Computed values

At the MACE-MPA-0 (machine-learned potential) level, ScGa2YN4 (Cmmm) shows a volume per atom of 11.8 Å³/atom.
According to r2SCAN, Nb$_2$TaCN$_2$ (P$\bar{6}$m2, hexagonal) has a phonon-limited basal-plane resistivity at 300 K of 14.48 micro-ohm cm, a phonon-limited resistivity along the c axis at 300 K of 117.7 micro-ohm cm, an electron-phonon coupling parameter of 0.302 and an electronic mean free path ℓ at 300 K of 7.353 nm.